We ran DFT (r2SCAN) on a Sc_Zr center (site 2 of 4) in rhombohedral Zr4V3N7 in R3m (x_Sc = 8.33%) (remark: doubtful: the cells may differ in a second way, such as a distortion that only some of them made, so their differences needn't come from the stated change) and found that its density of electronic states g(E) within roughly 0.4 eV on either side of the Fermi level is 0.520 states/eV per atom. We ran hybrid DFT (HSE06) on a Mg_Ca center in orthorhombic Ca2CuO3 in Immm (site fraction 1/10) and found that its density of electronic states g(E) within roughly 0.4 eV on either side of the Fermi level is 0.097 states/eV per atom. We ran DFT (r2SCAN) on orthorhombic Mg2FeO4 in Fddd and found that its density of electronic states g(E) within roughly 0.4 eV on either side of the Fermi level is 0.386 states/eV per atom, its spin polarization near E_F is 99.99 % and its maximum site-projected spin moment is 3.320 μ_B. When a Te_Se center (site 1 of 4) in 4H-NbSe2 (x_Te = 12.5%) is calculated with rev-vdW-DF2, the density of electronic states g(E) within roughly 0.4 eV on either side of the Fermi level is 0.775 states/eV per atom. When a Sb_Sn center in hexagonal Ni3Sn in P63/mmc (site fraction 1/6) is calculated with hybrid DFT (HSE06), the density of electronic states g(E) within roughly 0.4 eV on either side of the Fermi level is 0.403 states/eV per atom. We ran DFT (r2SCAN) on a neutral V_Cu center (next to 7 Ag and 5 Cu) in orthorhombic Ag6Cu5Al in Amm2 (periodic cell with 36 atoms) and found that its density of electronic states g(E) within roughly 0.4 eV on either side of the Fermi level is 0.298 states/eV per atom. We ran HSE03 on an Al_Ge center (site 3 of 3) in rhombohedral ordered Sn0.25Ge0.75 in R-3m (x_Al = 4.17%) and found that its density of electronic states g(E) within roughly 0.4 eV on either side of the Fermi level is 0.110 states/eV per atom. We ran hybrid DFT (HSE06) on tetragonal Mg6LaIn2 in P4/mmm and found that its density of electronic states g(E) within roughly 0.4 eV on either side of the Fermi level is 0.322 states/eV per atom.